Calculated properties

crystal & space group & case & theory & CO adsorption energy using the regularized-restored SCAN (r²SCAN) functional [eV] \\
\hline
Magnéli phase Ti6O11 & P-1 & (103) facet & DFT-r2SCAN & -1.095 \\
Rh3Si4 & Pnma & (011) facet, slab: large & DFT-r2SCAN & -1.168 \\